Calculated properties

formula; symmetry; case; functional; remark; γ_surf [J m⁻²]
Ti3Zn2O; P4132; (001) surface, 6.7 Å film; DFT-HSE06; doubtful: it includes the strain energy of another functional's geometry; 2.02
hexagonal As2In2Mg(11-20); P63/mmc; slab thickness = 8.1 Å; PET-OMat-S (machine-learned potential); -; 0.46
orthorhombic Hf2In3Mg(100); Cmmm; slab thickness = 8.3 Å; PET-OMAD-S (machine-learned potential); -; 1.41
tetragonal N3Sc2Y(100); P4/nmm; slab thickness = 4.9 Å; DFT-PBEsol; -; 2.83
monoclinic AgAuPd(100); C2; slab thickness = 4.6 Å; BEEF-vdW; doubtful: it includes the strain energy of another functional's geometry; 0.93
tetragonal Al3Sc5(100); I4/mmm; slab thickness = 8.7 Å; PET-OMat-S (machine-learned potential); -; 1.12
Sc3O; R-3c; (10-10) surface, 6.4 Å film; DFT-HSE06; doubtful: it includes the strain energy of another functional's geometry; 1.17
Ba3RuN3; P63/m; (0001) surface, 10.9 Å film; DFT-PBEsol; -; 0.53
orthorhombic MgS3Zn2(010); Imm2; slab thickness = 17.4 Å; DFT (LDA); doubtful: it includes the strain energy of another functional's geometry; 0.70
Co2PdNi4; R-3m; (11-20) surface, 3.8 Å film; DFT-PBEsol; -; 2.46
LaInOSe2; P4/nmm; (100) surface, 8.2 Å film; DFT-PBEsol; -; 0.49
tetragonal AgMg2Ni(110); P4/mmm; slab thickness = 19.5 Å; DFT-r2SCAN; -; 1.15